Calculated properties

Ba2YCu3O8 in P4/mmm / DFT-PBEsol / calculated bandgap 0.0 eV
hafnium monosilicide in Fm-3m / DFT (LDA) / calculated bandgap 0.0 eV